Q: What does GFN1-xTB (tight binding) give for rock-salt AgCl [Fm-3m] (+3% uniaxial strain along [001], other dimensions held)?
A: The energy relative to the unstrained structure is 5.681 meV per atom and the applied uniaxial stress (σ > 0 for tension) is 2.608 GPa.